Relaxed structures from a DFT study of one Mo atom on free-standing monolayer 1T-PtS2 with two S vacancies, one in each face and as close as they can be

They can include metastable forms and reference structures, such as a clean host or a free molecule. Learned potentials proposed many of the starting structures, and made any amorphous part.

A slab (Pt16S30), relaxed in r2SCAN+rVV10:
46
Lattice="14.0943 0 0 -7.0471 12.206 0 0 0 16" pbc="T T F"
S -2.638 8.639 6.335
S 0.915 8.625 6.322
S -4.465 11.678 6.319
S -0.844 11.698 6.341
S 4.453 2.514 6.387
S 7.997 2.534 6.413
S 11.361 2.663 6.378
S 2.645 5.532 6.366
S -0.889 5.566 6.4
S 6.187 5.572 6.397
S 9.705 5.589 6.414
S 4.471 8.663 6.373
S 7.903 8.665 6.388
S 2.752 11.699 6.379
S 0.832 2.459 6.486
Pt 2.631 1.524 7.502
Pt 6.195 1.505 7.624
Pt 0.854 4.508 7.647
Pt 4.416 4.533 7.626
Pt -0.862 7.635 7.589
Pt 2.679 7.608 7.571
Pt 6.196 7.619 7.635
Pt -4.409 7.664 7.616
Pt 7.941 10.634 7.609
Pt -2.641 10.686 7.557
Pt 0.935 10.669 7.573
Pt 9.755 1.514 7.673
Pt -2.641 4.606 7.701
Pt 7.951 4.565 7.655
Pt 4.494 10.666 7.671
S 4.375 0.489 8.817
S 0.904 6.623 8.837
S 4.419 6.586 8.849
S 2.619 9.607 8.846
S -0.857 9.675 8.815
S 11.409 0.395 8.911
S 7.953 0.464 8.867
S 2.631 3.476 8.852
S 6.186 3.534 8.891
S 9.707 3.551 8.929
S 7.953 6.616 8.898
S -2.631 6.7 8.893
S -4.349 9.711 8.857
S 6.229 9.691 8.88
S -0.874 3.817 9.064
Pt 12.859 1.783 9.681
